{"formula": "HfCrFeAl", "sg": "F-43m", "xc": "DFT (r2SCAN)", "number of electrons in occupied 3p states per Al atom": 2.5, "Al 3p-band center vs. VBM (occupied states) [eV]": -2.77}
{"formula": "C8H16Cl6O5Re2", "sg": "P-1", "xc": "r2SCAN+rVV10", "number of electrons in occupied 2p states per O atom": 4.4, "O 2p-band center vs. VBM (occupied states) [eV]": -4.98, "number of electrons in occupied 3p states per Cl atom": 5.4, "Cl 3p-band center vs. VBM (occupied states) [eV]": -2.63}
{"formula": "AgY6Ge2S14", "sg": "P1", "xc": "DFT (r2SCAN)", "number of electrons in occupied 4d states per Ag atom": 9.6, "Ag 4d-band center vs. VBM (occupied states) [eV]": -4.15, "number of electrons in occupied 4d states per Y atom": 1.7, "number of electrons in occupied 4s states per Ge atom": 1.2, "Ge 4s-band center vs. VBM (occupied states) [eV]": -10.35, "number of electrons in occupied 4p states per Ge atom": 2.2}
{"formula": "Ga2PbSe2S2", "sg": "Cccm", "xc": "r2SCAN+rVV10", "number of electrons in occupied 6s states per Pb atom": 2.0, "Pb 6s-band center vs. VBM (occupied states) [eV]": -6.76, "number of electrons in occupied 6p states per Pb atom": 1.4, "number of electrons in occupied 4s states per Ga atom": 1.0, "Ga 4s-band center vs. VBM (occupied states) [eV]": -6.81, "number of electrons in occupied 4p states per Ga atom": 1.7}
{"formula": "Sn2Ga3Ni5", "sg": "Cmcm", "xc": "DFT (r2SCAN)", "number of electrons in occupied 5s states per Sn atom": 1.4, "barycentre of the filled part of the Sn 5s band referenced to the Fermi energy [eV]": -8.13, "number of electrons in occupied 5p states per Sn atom": 2.8, "barycentre of the filled part of the Sn 5p band referenced to the Fermi energy [eV]": -4.07}
{"formula": "MoBa2O3F4", "sg": "Cc", "xc": "DFT (r2SCAN)", "number of electrons in occupied 5p states per Ba atom": 5.9, "Ba 5p-band center vs. VBM (occupied states) [eV]": -8.98, "number of electrons in occupied 4d states per Mo atom": 3.3, "Mo 4d-band center vs. VBM (occupied states) [eV]": -3.61, "number of electrons in occupied 2p states per O atom": 4.8, "O 2p-band center vs. VBM (occupied states) [eV]": -1.76}
{"formula": "SnInY4O", "sg": "Cmcm", "xc": "DFT (r2SCAN)", "number of electrons in occupied 4d states per Y atom": 1.8, "barycentre of the filled part of the Y 4d band referenced to the Fermi energy [eV]": -2.30, "number of electrons in occupied 5s states per In atom": 1.2, "barycentre of the filled part of the In 5s band referenced to the Fermi energy [eV]": -5.79, "number of electrons in occupied 5p states per In atom": 2.7, "barycentre of the filled part of the In 5p band referenced to the Fermi energy [eV]": -1.55}
{"formula": "Sc2AuZn2", "sg": "I4mm", "xc": "DFT (r2SCAN)", "number of electrons in occupied 3d states per Sc atom": 2.1, "barycentre of the filled part of the Sc 3d band referenced to the Fermi energy [eV]": -1.85, "number of electrons in occupied 5d states per Au atom": 9.6, "barycentre of the filled part of the Au 5d band referenced to the Fermi energy [eV]": -5.24, "number of electrons in occupied 3d states per Zn atom": 9.9, "barycentre of the filled part of the Zn 3d band referenced to the Fermi energy [eV]": -7.44}
{"formula": "IrCaSrO6", "sg": "P-31c", "xc": "DFT (r2SCAN)", "number of electrons in occupied 5d states per Ir atom": 5.6, "barycentre of the filled part of the Ir 5d band referenced to the Fermi energy [eV]": -6.49, "number of electrons in occupied 2p states per O atom": 4.9, "barycentre of the filled part of the O 2p band referenced to the Fermi energy [eV]": -2.61}
{"formula": "Co3Mn3Sb2O16", "sg": "P1", "xc": "r2SCAN+U", "number of electrons in occupied 5p states per Sb atom": 1.0, "Sb 5p-band center vs. VBM (occupied states) [eV]": -5.13, "number of electrons in occupied 2p states per O atom": 4.9, "O 2p-band center vs. VBM (occupied states) [eV]": -3.03}
{"formula": "Sn4InS5", "sg": "I4/m", "xc": "DFT (r2SCAN)", "number of electrons in occupied 3p states per S atom": 4.6, "barycentre of the filled part of the S 3p band referenced to the Fermi energy [eV]": -3.90}
{"formula": "DyKP4O12", "sg": "C2/c", "xc": "DFT (r2SCAN)", "number of electrons in occupied 2p states per O atom": 5.0, "O 2p-band center vs. VBM (occupied states) [eV]": -2.89}
{"formula": "Tl3Al2(PO4)3", "sg": "Pnma", "xc": "DFT (r2SCAN)", "number of electrons in occupied 6s states per Tl atom": 1.8, "Tl 6s-band center vs. VBM (occupied states) [eV]": -2.65, "number of electrons in occupied 6p states per Tl atom": 0.5, "Tl 6p-band center vs. VBM (occupied states) [eV]": -3.05, "number of electrons in occupied 3p states per Al atom": 0.7, "Al 3p-band center vs. VBM (occupied states) [eV]": -5.42}
{"formula": "C12H12CdO6", "sg": "C2221", "xc": "r2SCAN+rVV10", "number of electrons in occupied 4d states per Cd atom": 10, "Cd 4d-band center vs. VBM (occupied states) [eV]": -6.62, "number of electrons in occupied 1s states per H atom": 0.6, "H 1s-band center vs. VBM (occupied states) [eV]": -6.13, "number of electrons in occupied 2p states per C atom": 2.7, "C 2p-band center vs. VBM (occupied states) [eV]": -4.79}
{"formula": "Mg4Rh2Cu", "sg": "R-3m", "xc": "DFT (r2SCAN)", "number of electrons in occupied 4d states per Rh atom": 9.1, "barycentre of the filled part of the Rh 4d band referenced to the Fermi energy [eV]": -1.94, "number of electrons in occupied 3d states per Cu atom": 9.8, "barycentre of the filled part of the Cu 3d band referenced to the Fermi energy [eV]": -2.81}
{"formula": "Al4La3Si2", "sg": "C2/m", "xc": "DFT (r2SCAN)", "number of electrons in occupied 3p states per Si atom": 3.0, "barycentre of the filled part of the Si 3p band referenced to the Fermi energy [eV]": -2.86}
{"formula": "AlAg2La2", "sg": "C2/m", "xc": "DFT (r2SCAN)", "number of electrons in occupied 5d states per La atom": 2.2, "barycentre of the filled part of the La 5d band referenced to the Fermi energy [eV]": -1.66, "number of electrons in occupied 4f states per La atom": 0.1, "barycentre of the filled part of the La 4f band referenced to the Fermi energy [eV]": -1.38, "number of electrons in occupied 4d states per Ag atom": 9.7, "barycentre of the filled part of the Ag 4d band referenced to the Fermi energy [eV]": -5.22}
{"formula": "Sn3In8", "sg": "C2/m", "xc": "DFT (r2SCAN)", "number of electrons in occupied 5p states per Sn atom": 2.3, "barycentre of the filled part of the Sn 5p band referenced to the Fermi energy [eV]": -3.02}
{"formula": "InRu2Y6", "sg": "Immm", "xc": "DFT (r2SCAN)", "number of electrons in occupied 5p states per In atom": 2.6, "barycentre of the filled part of the In 5p band referenced to the Fermi energy [eV]": -1.70}
{"formula": "Sn5Mg3", "sg": "Cmmm", "xc": "DFT (r2SCAN)", "number of electrons in occupied 5s states per Sn atom": 1.7, "barycentre of the filled part of the Sn 5s band referenced to the Fermi energy [eV]": -6.94, "number of electrons in occupied 5p states per Sn atom": 2.9, "barycentre of the filled part of the Sn 5p band referenced to the Fermi energy [eV]": -3.01}
{"formula": "Na2Y(CO3)F3", "sg": "Pbca", "xc": "DFT (r2SCAN)", "number of electrons in occupied 2p states per F atom": 5.7, "F 2p-band center vs. VBM (occupied states) [eV]": -3.08}
{"formula": "PbRbSbBr6", "sg": "P312", "xc": "r2SCAN+rVV10", "number of electrons in occupied 4p states per Rb atom": 6.0, "Rb 4p-band center vs. VBM (occupied states) [eV]": -9.63, "number of electrons in occupied 6s states per Pb atom": 2.0, "Pb 6s-band center vs. VBM (occupied states) [eV]": -6.37, "number of electrons in occupied 6p states per Pb atom": 1.4, "number of electrons in occupied 5s states per Sb atom": 2.0}
{"formula": "CrGaF4", "sg": "C2/c", "xc": "r2SCAN+U", "number of electrons in occupied 4s states per Ga atom": 1.8, "Ga 4s-band center vs. VBM (occupied states) [eV]": -1.93, "number of electrons in occupied 4p states per Ga atom": 0.6, "Ga 4p-band center vs. VBM (occupied states) [eV]": -3.96, "number of electrons in occupied 3d states per Cr atom": 3.9, "Cr 3d-band center vs. VBM (occupied states) [eV]": -3.62}
{"formula": "Ag2BaNa2Sb2", "sg": "R-3m", "xc": "r2SCAN+rVV10", "number of electrons in occupied 5p states per Ba atom": 6.0, "Ba 5p-band center vs. VBM (occupied states) [eV]": -14.07, "number of electrons in occupied 4d states per Ag atom": 9.9, "Ag 4d-band center vs. VBM (occupied states) [eV]": -5.01, "number of electrons in occupied 5s states per Sb atom": 1.7, "Sb 5s-band center vs. VBM (occupied states) [eV]": -9.47}